{"formula": "Co6Fe6NiPd", "sg": "Amm2", "xc": "EAM (force field)", "GH [GPa]": 60.86, "Young's modulus E in the Hill approximation [GPa]": 164.1, "highest phonon frequency at q = 0 for the cell used in the calculation [1/cm]": 320.5, "energy relative to the composition-weighted average of Fe3Co3Pd and Fe3Co3Ni in their I4mm forms [meV atom⁻¹]": 4.829, "Poisson's ratio from the Hill-averaged bulk and shear moduli": 0.348, "speed of sound (longitudinal, polycrystalline) [km s⁻¹]": 5.470}
{"formula": "Ca4Zn3In", "sg": "I4/mmm", "xc": "PET-OMat-S (machine-learned potential)", "GH [GPa]": 22.28, "Young's modulus E in the Hill approximation [GPa]": 54.11, "elastic stiffness constant C11 [GPa]": 65.24, "elastic stiffness constant C12 [GPa]": 7.20, "elastic stiffness constant C13 [GPa]": 21.32, "elastic stiffness constant C33 [GPa]": 53.93}